Calculated properties

Ru (P63/mmc, #194), Al-F complex (substitutional Al and off-center substitutional F on two Ru sites), cell with 96 lattice sites, actual separation 1.83 Å, nominal site separation 2.71 Å, 3 bridging host atoms, F 4-fold coordinated to Ru / PBEsol on rescaled r2SCAN geometries (remark: the same calculation in r2SCAN missed its lab check on indium's pairs in Cu and Ag; may include binding to the vacancy beside F; the interaction reaches far, so further shells and periodic images may matter) / binding energy (positive for attraction) 0.658 eV
Mo (Im-3m, #229), Ta_Mo + H_i defect complex, 108-site supercell, pair separation 1.90 Å, 2 common host neighbors, H coordinated by 3 Mo / r2SCAN meta-GGA (remark: not checked against measurements) / binding energy (positive for attraction) 0.047 eV
Al (Fm-3m, #225), Ru-F complex (substitutional Ru and off-center substitutional F on two Al sites), 108-atom host supercell / RPBE on rescaled r2SCAN geometries (remark: the same calculation in r2SCAN missed its lab check on indium's pairs in Cu and Ag; may include binding to the vacancy beside F; may not be converged with the k-mesh) / maximum binding energy among the configurations examined (attraction positive) 0.100 eV
NiSi (Pnma, #62), defect complex of Ga_Si with off-centre O_Ni, MnP prototype, 96-site cell, pair distance d = 3.63 Å vs 4.09 Å between their ideal sites, no host neighbors in common, O 3-fold coordinated by Si / RPBE on rescaled r2SCAN geometries (remark: not checked against measurements; may include binding to the vacancy beside O) / binding energy (positive for attraction) -0.002 eV